{"compound": "tetragonal HfO2", "system": "iron atom occupying a hafnium lattice site, 1 in every 16 substituted", "method": "GGA-PBEsol", "ΔE_sub [eV]": 8.1}
{"compound": "Cu2S5Sb2", "system": "cadmium atom occupying an antimony lattice site in a sheet, 1 in every 8 substituted", "method": "GGA-PBEsol", "ΔE_sub [eV]": 0.5}
{"compound": "fcc Pt", "system": "substitutional lead atom, 1 in every 27 substituted", "method": "mBEEF", "remark": "doubtful", "ΔE_sub [eV]": 0.4}
{"compound": "beta-GaN", "system": "tungsten atom occupying a gallium lattice site, 1 in every 16 substituted", "method": "PET-OMat-S (machine-learned potential)", "ΔE_sub [eV]": 3.7}
{"compound": "Au2BaGaGe", "space_group": "#67", "system": "indium atom occupying a gallium lattice site, 1 in every 6 substituted", "method": "PET-OMAD-S (machine-learned potential)", "ΔE_sub [eV]": 0.1}
{"compound": "Cu4SbSn", "space_group": "#216", "system": "magnesium atom occupying a tin lattice site, 1 in every 4 substituted", "method": "GGA-PBEsol", "ΔE_sub [eV]": -1.0}
{"compound": "Mo3S6Se2Sn", "space_group": "#156", "system": "phosphorus atom occupying a sulfur lattice site (site 2 of 6), 1 in every 18 substituted", "method": "DFT-LDA", "remark": "doubtful: it includes the strain energy of another functional's geometry", "ΔE_sub [eV]": 1.6}
{"compound": "Ba2InO6Pt", "space_group": "#225", "system": "nitrogen atom occupying an oxygen lattice site, 1 in every 24 substituted", "method": "r2SCAN meta-GGA", "ΔE_sub [eV]": 4.1}